First-principles data

VASP (PBEsol) run on Rh3V (L12) at V richness 0.8 finished: average surface energy γ_avg = 2.73 J/m2, work-function variation = 353 meV, surface stress (mean) = 0.180 N/m
PBE run on L1_2-Pd3Ti (Ti richness = 0.35) finished: average surface energy γ_avg = 1.35 J/m2, surface stress (mean) = 0.732 N/m
VASP (PBEsol) run on NbMo (B2) at Mo richness 0.6 finished: average surface energy γ_avg = 2.69 J/m2, work-function variation = 415 meV, surface stress (mean) = 1.95 N/m
VASP (PBEsol) run on compound ZrC (B1) with carbon richness equal to 0.3 finished: average surface energy γ_avg = 1.92 J/m2, relative surface area of {100} faces = 78.9 %, work-function variation = 149 meV, surface stress (mean) = 2.34 N/m
VASP (PBEsol) run on Al (fcc) finished: average surface energy γ_avg = 0.991 J/m2, relative surface area of {100} faces = 20.1 %, surface share of the most exposed facets = 79.9 %